Simulation summary

RuW₂Ta₃ (101) surface (No. 123), 12.1 Å thin film by GGA-PBEsol => work function 3.90 eV
delafossite AlAgO₂ (No. 166), substitutional lithium impurity at the aluminum site (Li_Al), 1 out of 16 by GGA-PBEsol => substitution energy 5.27 eV
ordered Hg₀.₄Zn₀.₆Se (No. 8), substitutional cadmium impurity at the zinc site (Cd_Zn) (site 1 of 3), 1 out of 9 by r2SCAN meta-GGA => substitution energy 0.09 eV
LaCaN₄ (No. 5) by r²SCAN+D3(BJ) => density of states within about 0.4 eV of the Fermi level 0.447 states/eV per atom
ZrAuCu (P-6m2), (11-20) surface, 8.9 Å film by HISS => density of states within about 0.2 eV of the Fermi level 0.651 states/eV per atom
FeSrCa₂O₆ (No. 87) by GGA-PBEsol (remark: doubtful: the run may have ended in a false, metastable or unconverged electronic or spin state) => magnetic moment 0.26 μB/atom
Ru₂SrBaO₆ (100) surface (No. 121), 11.1 Å thin film by MACE-MPA-0 (machine-learned potential) => surface energy 0.97 J/m2
Cs₂SbOF₅ (100) surface (No. 107), 12.6 Å thin film by r2SCAN meta-GGA => surface energy 0.13 J/m2
YCuP (P63/mmc), neutral P vacancy, 24-atom cell by GGA-PBEsol => density of states within about 0.4 eV of the Fermi level 0.560 states/eV per atom
RhCuLi₂O₄ (No. 10), neutral missing rhodium atom (V_Rh), 32-atom host supercell by r2SCAN meta-GGA (remark: doubtful: the cells may be in different spin or electronic states, so their differences needn't come from the stated change) => density of states within about 0.4 eV of the Fermi level 0.251 states/eV per atom, spin polarisation near the Fermi level -63.65 %
AlGa₆La (No. 123) by HSE06 hybrid DFT => density of states within about 0.4 eV of the Fermi level 0.282 states/eV per atom
PtCl₂Br₂ (No. 2), substitutional tellurium impurity at the bromine site (Te_Br), 1 out of 14 by rVV10 => net spin moment of the cell 1 μB, largest spin moment on one atom 0.449 μB
CsBr₃ (No. 166), substitutional sulfur impurity at the bromine site (S_Br) (2-fold site), 1 out of 24 by HSE06 hybrid DFT (remark: doubtful) => calculated widest gap near the Fermi level 1.488 eV, calculated gap between filled and empty levels 1.488 eV
Cd3ZnSeTe3 (Pmm2), Al substituting for Cd (next to 1 Se and 3 Te), 1 in 12 by PET-OMat-S (machine-learned potential) => substitution energy 0.23 eV
In₁₆Au₂Ag₅Ni (No. 23) by SG4 (remark: doubtful: it includes the strain energy of another functional's geometry) => energy of mixing from Ag3AuIn8 and Ni3AuIn8 in the Ibam structure 7.255 meV/atom
GaCa₅ (No. 123) by MACE-MPA-0 (machine-learned potential) => lowest optical phonon at the zone centre (negative if imaginary) 56.08 cm⁻¹
BaGe2 (Pnma), Sr substituting for Ba (9-fold site), 1 in 16 by DFT-LDA (remark: doubtful: it includes the strain energy of another functional's geometry) => substitution energy 0.08 eV
ordered Sn₀.₂₅Ge₀.₇₅ (No. 8), substitutional boron impurity at the germanium site (B_Ge) (site 10 of 12), 1 out of 36 by optB88-vdW (remark: doubtful: it includes the strain energy of another functional's geometry) => substitution energy 1.37 eV
Al₂O₃ (No. 60), substitutional palladium impurity at the aluminum site (Pd_Al), 1 out of 16 by GGA-PBEsol => calculated gap between filled and empty levels 0.713 eV
rutile SnO₂, substitutional molybdenum impurity at the tin site (Mo_Sn), 1 out of 8 by r2SCAN meta-GGA => net spin moment of the cell 1.97 μB, largest spin moment on one atom 1.651 μB
In₉Y₂Mg (No. 123) by HSE12s => density of states within about 0.4 eV of the Fermi level 0.397 states/eV per atom
BaLa2S4 (I-42d), Rb substituting for Ba, 1 in 4 by GGA-PBEsol (remark: doubtful: the moment doesn't fit the electron count, so bands are partly filled on this k-mesh) => net spin moment of the cell 0.535 μB, largest spin moment on one atom 0.041 μB
BiPd₆Ti (No. 123), neutral missing palladium atom (V_Pd) (next to 8 Pd and 4 Ti), 32-atom cell, chemical potentials of the pure elements by PET-OMAD-S (machine-learned potential) => formation energy 2.06 eV
BiAgSrBa (110) surface (No. 216), 5.7 Å thin film by r2SCAN meta-GGA => ionization potential 2.78 eV
ordered InCl₀.₆I₀.₄ (100) surface (No. 12), 19.0 Å thin film by HSE06 hybrid DFT => surface energy 0.01 J/m2
NiCo₂TiSi₂ (No. 11) by r2SCAN meta-GGA => formation energy -0.58 eV/atom
Ag₂NaAsO₄ (100) surface (No. 121), 9.9 Å thin film by DFT-LDA => calculated band gap 0.54 eV
Ga₃Au₄MgCa₂ (No. 115), neutral gold on the gallium site (Au_Ga) (4-fold site), 30-atom host supercell by r²SCAN+SOC => density of states within about 0.4 eV of the Fermi level 0.410 states/eV per atom
AgInAs₂ (No. 2) by MS-B86bl => density of states within about 0.4 eV of the Fermi level 0.289 states/eV per atom
Na3As-type Na₃P (10-10) surface, 12.8 Å thin film by r2SCAN meta-GGA => calculated band gap 0.00 eV
AlCo (No. 156) by DFT-LDA => density of states within about 0.4 eV of the Fermi level 0.895 states/eV per atom, spin polarisation near the Fermi level -28.48 %, largest spin moment on one atom 1.670 μB
CdPb₃SSe₃, sheet by DFT-LDA (remark: doubtful) => electron affinity 3.90 eV